Computed values

compound	symmetry	method	directionally averaged hole effective mass (harmonic mean) [m_0]
monoclinic GaIn$_2$Sc$_2$N$_5$	Cm, no. 8	r²SCAN	0.493